DFT results

We ran DFT-r2SCAN on hexagonal lanthanum aluminum oxide (LaAl12O19) in P63/mmc and found that its net moment is 0.02 μB per atom. When cubic hafnium aluminum oxide (Hf6Al2O) in Fm-3m is calculated with DFT-r2SCAN, the net moment is 0.00 μB per atom. When monoclinic strontium calcium manganese oxide (SrCaMn2O6) in P21/m is calculated with DFT-r2SCAN, the net moment is 0.00 μB per atom. When Sr(BF4)2 in P-4n2 is calculated with DFT-r2SCAN, the net moment is 0.00 μB per atom. We ran DFT-r2SCAN on trigonal SrLa5Ga5HfO18 in P3 and found that its net moment is 0.00 μB per atom. When CrB2 in R-3m is calculated with DFT-r2SCAN (remark: the magnetic order is undecided), the net moment is 0.00 μB per atom. When hexagonal tantalum nickel germanide (Ta2Ni3Ge) in P63/mmc is calculated with DFT-r2SCAN, the net moment is 0.50 μB per atom. We ran DFT-r2SCAN on tetragonal hafnium silicide (Hf3Si) in P42/n and found that its net moment is 0.00 μB per atom. When Hg4InGa7O16 in C2/m is calculated with r2SCAN+rVV10, the net moment is 0.00 μB per atom. When tetragonal iron cobalt boride (FeCoB) in I41/amd is calculated with DFT-r2SCAN, the net moment is 1.29 μB per atom. We ran DFT-r2SCAN on trigonal calcium magnesium nitride in P-3m1 and found that its net moment is 0.00 μB per atom. When hexagonal vanadium tungsten carbide (V2WC2) in P63mc is calculated with DFT-r2SCAN, the net moment is 0.00 μB per atom. When orthorhombic ordered CaGe0.75Si0.25 in Pmm2 is calculated with DFT-r2SCAN, the net moment is 0.00 μB per atom. We ran DFT-r2SCAN on hexagonal silicon(IV) oxide in P61 and found that its net moment is 0.00 μB per atom. When Ho3Pt2Al7 in R-3m is calculated with DFT-r2SCAN (remark: 4f moments left out), the net moment is 0.00 μB per atom. We ran DFT-r2SCAN on hexagonal hafnium zirconium beryllium germanide (Hf3Zr3BeGe2) in P-62m and found that its net moment is 0.00 μB per atom. When orthorhombic thallium zinc tin oxide (Tl2ZnSnO6) in Ibca is calculated with DFT-r2SCAN, the net moment is 0.00 μB per atom. We ran r2SCAN+rVV10 on tetragonal lanthanum oxide bromide in P4/nmm and found that its net moment is 0.00 μB per atom. When monoclinic barium tin oxide (Ba11SnO12) in Cm is calculated with DFT-PBEsol, the net moment is 0.00 μB per atom. We ran DFT-r2SCAN on C14 WBe2 and found that its net moment is 0.00 μB per atom. When Nb2CS MAX phase is calculated with DFT-r2SCAN, the net moment is 0.00 μB per atom. We ran DFT-r2SCAN on tetragonal BaSrPbTiO6 in I-4 and found that its net moment is 0.00 μB per atom. We ran DFT-r2SCAN on cubic intermetallic Ti6ZnAl in Fm-3m and found that its net moment is 0.00 μB per atom. When tetragonal lithium gallium disulfide in I-42d is calculated with DFT-r2SCAN, the net moment is 0.00 μB per atom.